ZrTiNSe [R3m], with the lattice vectors of ZrTiCSe | HSE06 | calculated Eg: 0.0 eV
Cs2Zn2SnTe4 [C2/m] | LDA | calculated Eg: 0.4 eV
Pd6FeCoAg4 [I4/mmm] | HSE06 (remark: not the ground state) | calculated Eg: 0.0 eV
ScAlN2 [P3m1], +2% biaxial (11-20) strain at constant perpendicular cell length | GLLB-SC | calculated Eg: 5.2 eV
As4SeS3Br4 [Cm] | HSE03 | calculated Eg: 1.9 eV
Be2HgSSe2 [Cmc21] | r2SCAN+D3(BJ) | calculated Eg: 2.3 eV
Fr2CdTe2 [Ibam] | HSE06 | calculated Eg: 2.4 eV
Sr2ScAlO6 [Fm-3m], with the lattice vectors of Sr2TiAlO6 | HSE06 | calculated Eg: 0.0 eV
Ga3Al4Sb7 [I-4m2] | r2SCAN | calculated Eg: 1.0 eV
LaFeSi3 [Fmm2] | rev-vdW-DF2+U | calculated Eg: 0.0 eV
RbSnP [P3m1] | ωB97X | calculated Eg: 5.2 eV
Sn3PtS4Se2Te2 [Cm] | HSE06+D3(BJ) | calculated Eg: 1.1 eV
Cd2OS [Cm] | HSE06 | calculated Eg: 1.2 eV
roquesite (CuInS2), (100) in-plane biaxial strain of -3% | B3LYP | calculated Eg: 1.4 eV; vs measured: unstrained CuInS2 (chalcopyrite, I-42d): band gap 1.55 eV
SrAuGe3 [I4mm], with the lattice vectors of SrAuSn3 | LDA | calculated Eg: 0.0 eV
Ge5Si3 [Cm], (010) in-plane biaxial strain of +2% | r2SCAN | calculated Eg: 0.5 eV
ZnScZr2 [P4mm] | HSE06 | calculated Eg: 0.0 eV
LuO2 [Immm] | PBEsol | calculated Eg: 3.0 eV
CoAl3 [Cmcm], with the lattice vectors of AgAl3 | HSE06 | calculated Eg: 0.0 eV
hexagonal La2O3, +2% strain along [1-100], no Poisson relaxation | r2SCAN | calculated Eg: 4.1 eV; vs measured: unstrained La2O3 (P-3m1): band gap 5.4 eV
In2Al2PSb3 [R3m], -2% biaxial strain in the (0001) plane | LAK | calculated Eg: 0.0 eV
CdSc3N [Pm-3m] | LDA (VWN) | calculated Eg: 0.0 eV
Ag4S3O3 [P1], (100) in-plane biaxial strain of -1% | GW (G0W0@HSE06) (remark: doubtful) | calculated Eg: 1.0 eV
CdHg2ZnS4 [R3m] | HSE06 | calculated Eg: 1.2 eV
GeSiO4 [Cmmm] | MN12-SX | calculated Eg: 5.2 eV
Ge5SSe3Te [R3m], -0.5% biaxial strain in the (0001) plane | r2SCAN+SOC | calculated Eg: 0.2 eV
Ge4AsP3 [I4mm], pressurized to 9 GPa | HSE06 | calculated Eg: 0.0 eV
NbSe2Cl2 [C2/m] | HSE06+D3(BJ) | calculated Eg: 1.3 eV
Cu2TiSe3 [C2/m] | HISS+SOC | calculated Eg: 1.1 eV
La5Ag [P4/mmm], +3% biaxial strain in the (110) plane | HSE06 | calculated Eg: 0.0 eV
Au2InGaO4 [Pmma] | r2SCANh (remark: doubtful) | calculated Eg: 0.9 eV
AuPbCl3 [Pm], on the lattice of AgPbCl3 | optB86b-vdW | calculated Eg: 3.2 eV